Calculated properties

* SiHF2_ad → SiF2_ad + H_ad on RhSi(011) (MnP-type, Si-terminated, axes b < a < c): harmonic transition-state theory on RPBE//rev-vdW-DF2 log10 of the rate constant of the forward reaction in s⁻¹ at 200 °C 11.0, log10 of the rate constant of the forward reaction in s⁻¹ at 300 °C 11.4, log10 of the rate constant of the forward reaction in s⁻¹ at 400 °C 11.7, lg(k_rev/s⁻¹) at 300 °C, site-normalised, unit coverages 9.2
* the reaction MoO(OH)* → MoO2* + H* on Mo/N-terminated β-Mo2N(001): harmonic transition-state theory on RPBE//rev-vdW-DF2 log10 of the rate constant of the forward reaction in s⁻¹ at 200 °C 3.6, log10 of the rate constant of the forward reaction in s⁻¹ at 300 °C 5.1, log10 of the rate constant of the forward reaction in s⁻¹ at 400 °C 6.2, lg(k_rev/s⁻¹) at 300 °C, site-normalised, unit coverages -0.3
* elementary step Mo(CO)₅* + * → Mo(CO)₄* + CO* on Mo(111): harmonic transition-state theory on optB88-vdW//rev-vdW-DF2 (remark: the same calculation in rev-vdW-DF2 missed its lab check on barriers) log10 of the rate constant of the forward reaction in s⁻¹ at 200 °C 11.7, log10 of the rate constant of the forward reaction in s⁻¹ at 300 °C 11.9, log10 of the rate constant of the forward reaction in s⁻¹ at 400 °C 12.0, lg(k_rev/s⁻¹) at 300 °C, site-normalised, unit coverages 3.3
* dissociation of adsorbed Al(CH3CH(CH2)CH3)2(Cp) into adsorbed Al(CH3CH(CH2)CH3)2 and adsorbed Cp on Al/Co-terminated CoAl(110): harmonic transition-state theory on r²SCAN+rVV10//rev-vdW-DF2 (remark: the same calculation in rev-vdW-DF2 missed its lab check on barriers; the energy of spin polarization is rev-vdW-DF2's; the barrier may be too low, as DFT didn't follow the whole path; the slab's lower magnetic state isn't used) log10 of the rate constant of the forward reaction in s⁻¹ at 200 °C 5.3, log10 of the rate constant of the forward reaction in s⁻¹ at 300 °C 6.8, log10 of the rate constant of the forward reaction in s⁻¹ at 400 °C 7.9, lg(k_rev/s⁻¹) at 300 °C, site-normalised, unit coverages 5.9, base-10 logarithm of the reactive sticking coefficient at 300 °C 0.0
* reaction AlCpI2* → AlCpI* + I* on Al/Rh-terminated RhAl(110): harmonic transition-state theory on RPBE//rev-vdW-DF2 (remark: the barrier may be far too high, as the path may not begin at the reactant's lowest pose; no saddle, as the path falls straight to the products; further bonds break past the saddle) log10 of the rate constant of the forward reaction in s⁻¹ at 200 °C 13.0, log10 of the rate constant of the forward reaction in s⁻¹ at 300 °C 13.1, log10 of the rate constant of the forward reaction in s⁻¹ at 400 °C 13.1, lg(k_rev/s⁻¹) at 300 °C, site-normalised, unit coverages 6.0, base-10 logarithm of the reactive sticking coefficient at 300 °C 0.0
* the reaction N2* → 2 N* on Rh(111) precovered with 7.9 NH per nm², 1.01 nm² cell: harmonic transition-state theory on optB88-vdW//rev-vdW-DF2 (remark: the same calculation in rev-vdW-DF2 missed its lab check on clean surfaces' barriers; the layer rearranges into a higher form than its reference, and a lower one may exist) log10 of the rate constant of the forward reaction in s⁻¹ at 200 °C -25.6, log10 of the rate constant of the forward reaction in s⁻¹ at 300 °C -19.1, log10 of the rate constant of the forward reaction in s⁻¹ at 400 °C -14.5, lg(k_rev/s⁻¹) at 300 °C, site-normalised, unit coverages -1.6, log10 γ (reaction probability per gas-phase collision with the surface, no blocking by the layer, 300 °C) -32.8
* reaction CoCp(CO)* → Co(Cp)* + CO* on Co/Si-terminated CoSi2(110): harmonic transition-state theory on rev-vdW-DF2 (remark: this method missed its lab check on barriers) log10 of the rate constant of the forward reaction in s⁻¹ at 200 °C 6.3, log10 of the rate constant of the forward reaction in s⁻¹ at 300 °C 7.4, log10 of the rate constant of the forward reaction in s⁻¹ at 400 °C 8.2, lg(k_rev/s⁻¹) at 300 °C, site-normalised, unit coverages 3.1
* decomposition of adsorbed CH3CH(CH3)NCHCH to adsorbed CH3CH(CH3)N and adsorbed C2H2 on Ni/Si-terminated NiSi(111): harmonic transition-state theory on r²SCAN+rVV10//rev-vdW-DF2 (remark: the same calculation in rev-vdW-DF2 missed its lab check on barriers; the surface itself rearranges) log10 of the rate constant of the forward reaction in s⁻¹ at 200 °C -1.6, log10 of the rate constant of the forward reaction in s⁻¹ at 300 °C 0.9, log10 of the rate constant of the forward reaction in s⁻¹ at 400 °C 2.6, lg(k_rev/s⁻¹) at 300 °C, site-normalised, unit coverages -1.7
* the reaction CF2O* → CF2* + O* on Cu(111): harmonic transition-state theory on rev-vdW-DF2 (remark: this method missed its lab check on barriers) log10 of the rate constant of the forward reaction in s⁻¹ at 200 °C -4.6, log10 of the rate constant of the forward reaction in s⁻¹ at 300 °C -2.0, log10 of the rate constant of the forward reaction in s⁻¹ at 400 °C -0.1, lg(k_rev/s⁻¹) at 300 °C, site-normalised, unit coverages 10.6, base-10 logarithm of the reactive sticking coefficient at 300 °C -15.6
* elementary step MoI4* + SiH3* → MoI3* + SiH3I* on Si-terminated Mo3Si(110): harmonic transition-state theory on RPBE//rev-vdW-DF2 (remark: a lower minimum lies just before the saddle; only an estimate, as no saddle converged) common logarithm of the rate constant of the forward reaction in s⁻¹ per site, at 200 °C and unit coverages 2.2, common logarithm of the rate constant of the forward reaction in s⁻¹ per site, at 300 °C and unit coverages 4.1, common logarithm of the rate constant of the forward reaction in s⁻¹ per site, at 400 °C and unit coverages 5.4
* step with initial state cyclo[C(CH(CH3)2)CH(O)CHC(CH3)CHCH]* and final state cyclo[C(CH(CH3)2)CH(O)CHC(CH2)CHCH]* + H* on Ru (0001): harmonic transition-state theory on rev-vdW-DF2 (remark: this method missed its lab check on barriers) log10 of the rate constant of the forward reaction in s⁻¹ at 200 °C 12.1, log10 of the rate constant of the forward reaction in s⁻¹ at 300 °C 12.3, log10 of the rate constant of the forward reaction in s⁻¹ at 400 °C 12.4, lg(k_rev/s⁻¹) at 300 °C, site-normalised, unit coverages 6.2
* the reaction C2H5* → C2H4* + H* on Al-terminated θ-CuAl2(001) precovered with 10.9 N per nm², 1.46 nm² cell: harmonic transition-state theory on rev-vdW-DF2 (remark: this method missed its lab check on clean surfaces' barriers; the surface itself rearranges; may include a further rebuilding of the surface) log10 of the rate constant of the forward reaction in s⁻¹ at 200 °C -1.8, log10 of the rate constant of the forward reaction in s⁻¹ at 300 °C 0.7, log10 of the rate constant of the forward reaction in s⁻¹ at 400 °C 2.5, lg(k_rev/s⁻¹) at 300 °C, site-normalised, unit coverages 9.7
* cleavage of hydrogen from surface-bound CHCHCC, with CHCCC and H both staying adsorbed, on Al3Ta(110) terminated by aluminum: harmonic transition-state theory on r²SCAN+rVV10//rev-vdW-DF2 (remark: the same calculation in rev-vdW-DF2 missed its lab check on barriers; the surface itself rearranges) log10 of the rate constant of the forward reaction in s⁻¹ at 200 °C -8.3, log10 of the rate constant of the forward reaction in s⁻¹ at 300 °C -4.6, log10 of the rate constant of the forward reaction in s⁻¹ at 400 °C -2.0, lg(k_rev/s⁻¹) at 300 °C, site-normalised, unit coverages 6.2
* dissociation step *CCHCHCHCC → *CCHCHCHC + *C on the (111) facet of Al3Sc terminated by both Al and Sc: harmonic transition-state theory on RPBE//rev-vdW-DF2 log10 of the rate constant of the forward reaction in s⁻¹ at 200 °C 3.0, log10 of the rate constant of the forward reaction in s⁻¹ at 300 °C 4.7, log10 of the rate constant of the forward reaction in s⁻¹ at 400 °C 5.9
* the reaction SiH2OH* → SiHOH* + H* on Si-terminated hexagonal MoSi2(10-11): harmonic transition-state theory on r²SCAN+rVV10//rev-vdW-DF2 (remark: the same calculation in rev-vdW-DF2 missed its lab check on barriers; the surface itself rearranges; no saddle was found on the path) log10 of the rate constant of the forward reaction in s⁻¹ at 200 °C 11.5, log10 of the rate constant of the forward reaction in s⁻¹ at 300 °C 12.1, log10 of the rate constant of the forward reaction in s⁻¹ at 400 °C 12.5
* decomposition of adsorbed CH3C(CH3)CH3 to adsorbed CH3CCH3 and adsorbed CH3 on N/Ti-terminated TiN(100): harmonic transition-state theory on optB88-vdW//rev-vdW-DF2 (remark: the same calculation in rev-vdW-DF2 missed its lab check on barriers) log10 of the rate constant of the forward reaction in s⁻¹ at 200 °C -7.4, log10 of the rate constant of the forward reaction in s⁻¹ at 300 °C -3.8, log10 of the rate constant of the forward reaction in s⁻¹ at 400 °C -1.2, lg(k_rev/s⁻¹) at 300 °C, site-normalised, unit coverages 6.8